DFT results

The step running along the [001] direction on the (110) facet of MoSi2 (C11b structure, unreconstructed, one layer high, from the vicinal (320) surface with terraces 11.3 Å wide) was studied in RPBE on rescaled PBEsol geometries (remark: such dipoles came out smaller than the few measured ones), where its dipole moment per step-edge period μ_step (positive for a work function decrease) equals -0.571 D. Phenylphosphonic acid adsorbed on amorphous HfO2 surface bearing 6.7 OH groups per nm² (1.19 nm² supercell) was studied in ωB97M-V//r2SCAN+rVV10 (remark: not checked against measurements; one patch of a glass that a learned potential made), where its non-dissociative adsorption energy (negative if bound) equals -2.06 eV. Within PBEsol + dilute-defect thermodynamics, interstitial Si in RuSi (Pm-3m) (remark: not checked against measurements; may not be converged with the cell's size) is found to have an effective defect formation energy in the stoichiometric compound at low temperature of 6.66 eV. Within r²SCAN, an O atom (bonded to 1 In, 1 Ga and 1 Zn; 3.20 Å from the defect) at interstitial H (charge +1; as a hydroxyl; nearest metals Zn at 2.4 Å, Zn at 2.5 Å, Zn at 2.6 Å, In at 2.8 Å and In at 3.6 Å) in a-InGaZnO (In:Ga:Zn = 4:2:3) (remark: such values missed their lab check; a learned potential made the glass; includes a lasting rearrangement of the glass) is found to have a nuclear quadrupole coupling constant C_Q of ¹⁷O of 3.58 MHz and an EFG asymmetry parameter η of 0.45. Within HSE06-D3(BJ)//r2SCAN+rVV10, the reaction [C2H3O2]* + MoOCl4 → Cl* + [C2H3O2]MoOCl3 at a full inhibitor layer of acetic acid (bound by AcOH + OH* → C2H3O2* + H2O; 3.4 per nm²), less one molecule per cell, on amorphous SiO2 with 4.1 OH per nm² (1.45 nm² cell) (remark: not checked against measurements; one patch of a glass that a learned potential made; the slab has a lower form) is found to have an energy of the adsorbed products relative to the separated reactants of -0.69 eV and a reaction energy from the separated reactants to the separated products of 0.25 eV. the electron-induced cleavage of a free AsCl2(SH) molecule into neutral AsCl2, the SH⁺ fragment ion and 2 outgoing electrons was studied in CCSD(T)//ωB97X-D3(BJ) (remark: not checked against measurements), where its thermodynamic threshold (T = 0 K) equals 12.81 eV. the gas-phase abstraction pathway from MoO2F2 + SiH3 to MoO2F + SiH3F was studied in transition-state theory with Eckart tunneling on CCSD(T)//ωB97X-D3(BJ) (remark: not checked against measurements; a far lower saddle may exist; overstated, as the saddle lies below the reactants; its basis overbinds saddles with such heavy atoms, so the barrier is probably too low), where its log₁₀ of the second-order rate constant (cm³ molecule⁻¹ s⁻¹) in the infinite-pressure limit at 100 °C equals -13.1, its log₁₀ of the second-order rate constant (cm³ molecule⁻¹ s⁻¹) in the infinite-pressure limit at 200 °C equals -13.2, its log₁₀ of the second-order rate constant (cm³ molecule⁻¹ s⁻¹) in the infinite-pressure limit at 300 °C equals -13.2 and its log₁₀ of the second-order rate constant (cm³ molecule⁻¹ s⁻¹) in the infinite-pressure limit at 400 °C equals -13.2. MoOCl4 adsorbed on amorphous WO3, OH coverage 4.1 nm⁻² (native WOx model) (in-plane cell area 1.46 nm², pressure of the gas 10 Pa) was studied in transition-state theory on HSE06-D3(BJ)//r2SCAN+rVV10 (remark: not checked against measurements; one patch of a glass that a learned potential made), where its log10(θ) at adsorption-desorption equilibrium for the intact molecule, 250 °C, reactions ignored equals -3.1. gaseous SnF4(PH3) (name: tetrafluoro(phosphine)tin) was studied in r2SCAN-D4//ωB97X-D3(BJ) (remark: not checked against measurements), where its vertical ionization potential equals 11.46 eV, its adiabatic ionization energy (cation is a weakly bound complex of fragments) equals 9.85 eV, its EA_vert equals 0.72 eV, its EA_ad (anion is a loosely bound fragment complex) equals 2.11 eV and its VDE of the anion (dissociated into weakly bound fragments) equals 4.09 eV. Within r²SCAN, H interstitial in an electrode/dielectric/electrode stack of (001)-oriented monoclinic HfO2 between TiN(111) (interface 1, 0.9 Å from the electrode's surface plane, 6.3×10¹³ /cm²) (remark: one site in one model; only its sign was checked against measurements) is found to have a change in electron barrier height, ΔΦ_B,n (positive = higher EWF) of -0.01 eV. Y3Pd2Si3 (Cmcm) (structure optimized with r2SCAN, axes chosen so that c > b > a) was studied in r2SCAN with spin–orbit coupling, where its v_F (Fermi-surface average) equals 4.37 ×10⁵ m/s. CsCl-type YTl (Pm-3m) (after r2SCAN structural relaxation) was studied in r2SCAN with spin–orbit coupling, where its specific Sharvin conductance, (001) plane equals 0.356 ×10¹⁵ S/m², its specific Sharvin conductance, (110) plane equals 0.376 ×10¹⁵ S/m² and its specific Sharvin conductance, (111) plane equals 0.374 ×10¹⁵ S/m². the gas-phase reaction SeH(NiPr2) → Se + HNiPr2 was studied in transition-state theory on ωB97M-V//PBE0-D3(BJ) (remark: not checked against measurements; the products need a change of spin), where its log10 of the high-pressure-limit unimolecular rate constant k∞ in s⁻¹ at 200 °C equals -2.4, its log10 of the high-pressure-limit unimolecular rate constant k∞ in s⁻¹ at 300 °C equals 0.3 and its log10 of the high-pressure-limit unimolecular rate constant k∞ in s⁻¹ at 400 °C equals 2.2. Within r²SCAN, the (O_{i} + O_{i}) complex in m-ZrO2 (charge +2, C1 symmetry, local vibrational mode: the 2nd highest of 2) (remark: its lab check passed, but had no case like this; may lie within the host's longitudinal optical band) is found to have a ¹⁶O → ¹⁸O isotope shift of the harmonic frequency (both defect O atoms substituted) of -22.7 cm⁻¹ and a Δω_harm (¹⁶O → ¹⁸O, one O at 1.45 Å from the defect O) of -15.4 cm⁻¹. Within rev-vdW-DF2, hydrogen ingress at the (111) face of iridium (1.7 H nm⁻², initial state: lowest-energy site ≤ 2.15 Å deep, final state: lowest-energy site 2.15–4.3 Å deep) is found to have an effective barrier for the overall process, ZPE not included of 0.34 eV, a ZPE correction to E_a of 0.01 eV and a prefactor of the rate constant at 300 °C of 9.3e+12 s⁻¹. Within PBEsol at r2SCAN's lattice, the (N_{Si} + Au_{Si}) complex in Si (charge +1, Cs symmetry, local vibrational mode: the highest of 2) is found to have a harmonic frequency calculated in the 64-atom host supercell with one k-point of 627 cm⁻¹. the gas-phase dissociation InH(OH2)⁻ (in loosely held pieces) → In(OH2) + H⁻ was studied in ωB97M-V//ωB97X-D3(BJ) (remark: not checked against measurements), where its fragmentation energy at 0 K equals 2.27 eV. Within transition-state theory on ωB97M-V//r2SCAN+rVV10, the reaction H* + H* → H2(g) (recombinative desorption) at the two atoms of one dimer (Ge-H and Ge-H) on Si(001)-(2×1) with all other surface sites capped by Cl (2.36 nm² surface cell) (remark: r2SCAN+rVV10 missed its lab check on barriers) is found to have a log10 of the rate coefficient for crossing the barrier, in s⁻¹, at 400 °C of -5.2, a log10 of the rate coefficient for crossing the barrier, in s⁻¹, at 600 °C of -0.8, a log10 of the rate coefficient for crossing the barrier, in s⁻¹, at 800 °C of 1.9 and a log10 of the rate coefficient for crossing the barrier, in s⁻¹, at 1000 °C of 3.8. the gas-phase reaction [LuI3]2 → 2 LuI3 was studied in r2SCAN-D4//PBE0-D3(BJ) (remark: not checked against measurements), where its dissociation enthalpy at 298 K equals 201.1 kJ mol⁻¹. Within HSEsol, the (V_{Mg} + Li_{Mg}) complex in MgO (global-minimum configuration found for each charge state) (remark: the supercell may bias an open shell's anisotropy; not checked against measurements) is found to have a lowest principal elastic dipole moment at charge -1 and E_F = E_v (positive sign: defect expands the lattice) of 0.9 eV, a middle of the three eigenvalues of the elastic dipole P, charge state q = -1, Fermi level pinned at the VBM, P > 0 for expansion of 2.4 eV and a most positive principal value of the elastic dipole tensor for charge state -1, Fermi level pinned at the VBM (positive for an expansive defect) of 2.5 eV. A Ga atom (bonded to 6 O; to 4 O without the defect; 2.44 Å from the defect) at interstitial H (charge -1; as a hydroxyl; nearest metals Ga at 2.4 Å, Ga at 2.4 Å, Ga at 2.5 Å, In at 2.7 Å and In at 2.9 Å) in amorphous In-Ga-Zn oxide (In:Ga:Zn = 1:4:1) was studied in HSE06 on r2SCAN geometries (remark: such values missed their lab check; a learned potential made the glass; metals trap two of the electrons, and in HSE06 such forms are almost never as stable as charge +1; includes a lasting rearrangement of the glass), where its gallium-71 quadrupolar coupling C_Q equals 20.7 MHz. Within r2SCAN+rVV10, the clean (111) surface of cubic bixbyite In2O3 following hydrogen adsorption to a coverage of 4.5 atoms/nm² (1.78 nm² surface cell) (remark: a rebuilt layer, which a real surface needn't reach; electrons probably enter the slab's conduction band, so it's sensitive to the cell and method; from a provisional projection) is found to have a ⟨ICOHP⟩ of intact In–O back bonds, before modification, surface In sites taking up 1 added H of -3.83 eV and a back-bond strength as mean ICOHP after modification, intact In–O bonds of surface In bonded to 1 added H of -3.06 eV. 2H-WSe2 (P63/mmc) with N on 1.56% of the Se sites (5.0×10²⁰ cm⁻³) (bulk layered crystal, periodic array of neutral dopants, at the undoped r2SCAN+rVV10 lattice, no spin-orbit coupling) was studied in r2SCAN on r2SCAN+rVV10 geometries (remark: not checked against measurements; its carriers are neither clearly free nor bound), where its dopant-induced shift of the lowest split conduction-band-edge level in the minority spin channel equals 0.041 eV, its spectral weight of the lowest level of the split conduction band edge (minority spin) equals 79 %, its shift of the second-lowest minority-spin CBM-derived level upon doping equals 0.160 eV and its minority-spin spectral weight of the second-lowest level of the split conduction band edge equals 13 %. Within r²SCAN, an O atom (bonded to 1 In, 1 Ga and 1 Zn; 3.24 Å from the defect) at interstitial H (charge +1; as a hydroxyl; nearest metals Ga at 2.4 Å, Ga at 2.5 Å, Zn at 2.9 Å, Zn at 3.1 Å and Ga at 3.2 Å) in amorphous InGaZnO4 of low density (5.24 g/cm³) (remark: not checked against measurements; a learned potential made the glass; without the cell's charged background, about 0.2 eV higher per unit of positive charge; with the core hole its sign may differ) is found to have an initial-state O 1s core-level binding energy shift relative to the O average in the defect-free film of -0.15 eV and a defect-induced initial-state shift in the O 1s binding energy of the same atom of 0.04 eV.